{"compound": "Pb3Zn2Se2Te3", "space_group": "R3m", "method": "PBEsol", "enthalpy of formation [eV atom⁻¹]": -0.3}
{"compound": "CrPt2Zn", "space_group": "P4/mmm", "method": "BEEF-vdW", "enthalpy of formation [eV atom⁻¹]": -0.4}
{"compound": "Pb4Hg2Se5Te", "space_group": "P-3m1", "method": "LDA", "enthalpy of formation [eV atom⁻¹]": -0.4}
{"compound": "BaHgSi", "space_group": "P63/mmc", "method": "MACE-MPA-0 (machine-learned potential)", "enthalpy of formation [eV atom⁻¹]": -0.4}